Simulation summary

formula	symmetry	theory	result
Ti2Ni2Cu	P4/mbm	r2SCAN meta-GGA	nearest-neighbour bond length d(Ti–Ni) 2.40 angstrom; nearest-neighbour bond length d(Ni–Cu) 2.62 angstrom
η-Mo3Co3N	-	r2SCAN meta-GGA	spontaneous magnetization 0.84 T; DOS spin polarization at EF -50 %
Ge2SiS4	P2_1/c, No. 14	r2SCAN+rVV10 shifted to the HSE06 gap	refractive index for 589 nm light polarised parallel to the b-axis 2.69; index of refraction at 589 nm approximately perpendicular to the bc-plane 2.75; refractive index n for 589 nm light polarised at 3° to the c axis 2.83
Rb3Ag2CrF9	P-3m1	r2SCAN+U	ΔEf -2.52 eV/atom
Pr3Ni	Pnma, No. 62	r2SCAN meta-GGA	second-order elastic constant C11 72.1 GPa; second-order elastic constant C12 19.3 GPa; second-order elastic constant C13 30.1 GPa; second-order elastic constant C22 53.9 GPa; second-order elastic constant C23 31.1 GPa; second-order elastic constant C33 60.1 GPa
LiTlRuCl6	P312, No. 149	r2SCAN+rVV10	average Bader volume per Li atom 3.5 Å^3; average Bader volume per Tl atom 30.8 Å^3; average Bader volume per Ru atom 12.6 Å^3; average Bader volume per Cl atom 29.9 Å^3
Ag(NO3)2	P2_1/c, No. 14	r2SCAN+rVV10	net spin moment 0.11 μB per atom
Cs3K2AgSb2	R-3m	r2SCAN+rVV10 shifted to the HSE06 gap	calculated onset–gap separation (E_onset − E_gap) 0.36 eV; direct absorption onset at α = 10 μm⁻¹ 2.43 eV; direct optical absorption coefficient α at λ = 589 nm 0.00 per μm; limiting efficiency of a 0.5-micrometre-thick solar cell based on the direct absorption spectrum 16.0 %
MnPd15Zn4	P4/mmm, No. 123	r2SCAN meta-GGA	DOS(EF) 0.99 per eV per atom
MnIrSb6	C2/m, No. 12	r2SCAN+rVV10	Mn spin moment magnitude (with SOC) 3.28 μB
Sc4RhPd2In	R-3m, No. 166	r2SCAN meta-GGA	interband part of Im ε(ω) at a photon energy of 0.5 eV 110; interband part of Im ε(ω) at a photon energy of 0.75 eV 52; interband part of Im ε(ω) at a photon energy of 1 eV 25; interband part of Im ε(ω) at a photon energy of 1.25 eV 14; interband part of Im ε(ω) at a photon energy of 1.5 eV 9.4; interband part of Im ε(ω) at a photon energy of 2 eV 8.9
Fr6NiSi2O8	P-1, No. 2	HSE06 hybrid DFT	calculated bandgap 3.54 eV